crystal; space group; case; theory; result
BaTb2O4; Pnma; -; r²SCAN, at 300 K with vibrations; vibrationally corrected r²SCAN volume at room temperature 15.95 Å³ per atom
NaNiGe; P4/nmm; wavelength: 633, thickness: 10; r²SCAN, for the best-conducting or the mean polarisation; ħω_p of the lowest plasmon (most conductive polarisation or polarisation average) 13.74 eV
Ca3Al2As4; C2/c; -; r²SCAN+rVV10; net magnetic moment μ 0.00 μ_B/atom
LuSeCl; Pmmn; -; r²SCAN+rVV10; volume 27.0 Å³ per atom
LaBiO2S; P3m1; -; HSE; calculated minimum direct energy gap 3.90 eV
CsNi2Te2; I4/mmm; -; r²SCAN; E_form -0.46 eV/atom
Te5I2; R-3m; -; vdW-DF-cx; calculated band-gap energy 0.00 eV
Li2GeN2; I-42d; -; HSE; calculated minimum direct energy gap 4.41 eV
Sc3Zr2Bi3; P6_3/mcm; -; GGA-PBE; "crystal density 8.01 g/cm3; signed distance to the hull of all other phases (positive above) -13 meV atom⁻¹; cohesive energy (E_coh) 4.57 eV/atom; DOS at EF 0.57 per eV per atom"
LuCuCd2Se4; P3m1; -; r²SCAN+rVV10; net magnetic moment μ 0.00 μ_B/atom
K9Se; P-3m1; -; r²SCAN; E_form -0.33 eV/atom
TiPtGa; P6_3/mmc; -; r²SCAN+rVV10; "largest local moment 0.39 μB; magnetic polarization J 0.00 T; abs((N_↑ − N_↓)/(N_↑ + N_↓)) at EF 0.0 %; energy gain of the FM state over the most stable alternative spin configuration -8 meV per magnetic atom"